DFT results

alpha-quartz germania (P3<sub>1</sub>21), yttrium-on-germanium substitution (YGe)
functional: HSE
nearest-neighbour Y–O distance, charge state +3: 2.01 Å
Y off-site displacement, q = +3: 1.98 Å
nearest-neighbour Y–O distance, charge state +1: 2.04 Å
Y off-site displacement, q = +1: 1.47 Å
nearest-neighbour Y–O distance, charge state -1: 2.09 Å
Y off-site displacement, q = -1: 0.25 Å